Compound, Symmetry, Functional, E_f [eV atom⁻¹]
Ti4N, Pm-3m, r2SCAN meta-GGA, -0.82
RbK2NaCl4, Cmcm, r²SCAN+rVV10, -2.19